Calculated properties

Crystal & Symmetry & Case & Functional & Remark & Result \\
\hline
BN & F-43m & H migration by the interstitial mechanism, zinc-blende, charge -1 & HSE06 & - & migration barrier for 3D percolation 1.37 eV \\
zincblende AlAs & - & Sb$_{i}$ migration, q=+1 & r²SCAN & - & migration energy E$_{m}$ for 3D transport 0.94 eV \\
Y2O3 & - & Al migration by the interstitial mechanism, bixbyite, charge +3 & HSE06 & this method missed its lab check & migration energy E$_{m}$ for 3D transport 2.02 eV \\
AgCuS & Pnma, orthorhombic & silver vacancy diffusion, ion charge: 1, path: the easiest & r2SCAN on a learned potential's paths & - & migration energy ΔE$_{m}$ 0.03 eV \\
garnet Y$_{3}$Al$_{5}$O$_{12}$ & - & diffusion of oxygen-site nitrogen via oxygen vacancies, q=-1 & RPA+ on r2SCAN's orbitals & At the highest saddle the closed shell isn't the lowest electronic state; this method missed its lab check & [1 $\bar{1}$ $\bar{1}$] migration barrier 3.48 eV \\
In2O3 & - & Mg migration by the vacancy mechanism, bixbyite, on In's site, paired with a vacancy of In, charge -4 & r²SCAN & The guest and the vacancy have formal charges of one sign, so they may repel, and be kept together only by the definition; this method missed its lab check & migration energy E$_{m}$ for 3D transport 1.98 eV \\
bulk 2H-MoS$_{2}$ & - & Cu$_{i}$ migration, q=+1 & r²SCAN & this method missed its lab check & E$_{m}$ in the (0 0 1) plane 0.46 eV \\
zincblende BAs & - & Br$_{i}$ migration, q=+1 & CCSD(T) embedded in RPA+ & The region's orbitals weren't clearly set apart from the rest in both structures, so the two regions may not be alike; The program warned of embedding_orbital_count_uncertain; this method missed its lab check & migration energy E$_{m}$ for 3D transport 1.11 eV \\
VGe2 & P6222 & Ge migration by the vacancy mechanism, path: the easiest & r2SCAN on a learned potential's paths & - & migration energy ΔE$_{m}$ 0.27 eV \\
GaAs & - & Ar migration by the interstitial mechanism, zinc-blende, charge 0 & r²SCAN & - & migration energy E$_{m}$ for 3D transport 1.03 eV \\
polar orthorhombic HfO$_{2}$ & - & P$_{i}$ migration, q=-1 & HSE06 & - & [1 0 0] migration barrier 0.67 eV \\
zircon-type ZrSiO$_{4}$ & - & Ni$_{i}$ migration, q=+2, unpaired electrons: 2 & HSE06 & this method missed its lab check & [0 0 1] migration barrier 0.75 eV \\
rocksalt KF & - & potassium vacancy diffusion, q=-1 & HSE06 & - & migration energy for a nearest-neighbour jump of 3.76 Å 0.72 eV \\
SiC & - & O migration by the interstitial mechanism, 4H, charge 0 & r²SCAN & this method missed its lab check & E$_{m}$ in the (0 0 1) plane 2.87 eV \\
MgP4 & P21/c & Mg migration by the vacancy mechanism, charge: 2, path: the easiest & HSE06 on a learned potential's paths & - & migration energy ΔE$_{m}$ 1.86 eV \\
diamond-cubic C & - & Ge$_{i}$ migration, q=0, unpaired electrons: 2 & RPA+ on r2SCAN's orbitals & If the spin changes on the way, to 0 unpaired electrons, the barrier in r2SCAN could be as low as 7.22 eV, or lower if opposite spins part; If the spin changes on the way, to 0 unpaired electrons, the barrier in HSE06 could be as low as 7.20 eV, or lower if opposite spins part; The program warned of lost_moment & migration energy E$_{m}$ for 3D transport 7.90 eV \\
β-Ga$_{2}$O$_{3}$ & - & Co$_{i}$ migration, q=+3 & RPA+ on HSE06's orbitals & r2SCAN's barrier changed by -0.31 eV from the smaller supercell to the larger, so it may not be converged in the cell's size; At the highest saddle the closed shell isn't the lowest electronic state; If the spin changes on the way, to 4 unpaired electrons, the barrier in r2SCAN in the smaller cell could be as low as 1.05 eV; In r2SCAN, in the smaller cell, this record's own spin lies at only 0.96 eV at the highest saddle of the path with 4 unpaired electrons; If the spin changes on the way, to 2 unpaired electrons, the barrier in r2SCAN could be as low as 0.83 eV; If the spin changes on the way, to 2 unpaired electrons, the barrier in HSE06 could be as low as 0.78 eV; In r2SCAN, in the smaller cell, this record's own spin lies at only 0.80 eV at the highest saddle of the path with 2 unpaired electrons; r2SCAN's value in the smaller cell, where this and the later corrections are taken, differs from the larger cell's by 0.31 eV; this method missed its lab check & [0 1 0] migration barrier 1.82 eV \\
diamond-cubic Ge & - & Sb$_{i}$ migration, q=+1 & RPA+ on r2SCAN's orbitals & - & migration energy E$_{m}$ for 3D transport 0.81 eV \\
SiO2 & - & S migration by the interstitial mechanism, α-quartz, charge -2 & RPA+ on r2SCAN's orbitals & this method missed its lab check & [0 0 1] migration barrier 0.49 eV \\
SnO2 & P42/mnm & Mn migration by the interstitial mechanism, rutile, charge +3, unpaired electrons: 4 & HSE06 & - & [0 0 1] migration barrier 0.64 eV \\
rutile TiO$_{2}$ & - & diffusion of titanium-site indium via titanium vacancies, q=-5 & HSE06 & The guest and the vacancy have formal charges of one sign, so they may repel, and be kept together only by the definition & migration barrier for 3D percolation 1.78 eV; energy of the highest saddle point for an impurity jump 1.78 eV \\
zincblende GaSb & - & Be$_{i}$ migration, q=+2 & RPA+ on HSE06's orbitals & r2SCAN's barrier changed by +0.40 eV from the smaller supercell to the larger, so it may not be converged in the cell's size & migration energy E$_{m}$ for 3D transport 0.36 eV \\
hexagonal La$_{2}$O$_{3}$ & - & Pd$_{i}$ migration, q=+2 & r²SCAN & - & E$_{m}$ in the (0 0 1) plane 1.60 eV; upper bound for the barrier height of long-range 3-D migration 2.63 eV \\
Al2O3 & - & Li migration by the interstitial mechanism, θ-phase, charge +1 & CCSD(T) embedded in RPA+ & this method missed its lab check & [0 1 0] migration barrier 0.39 eV \\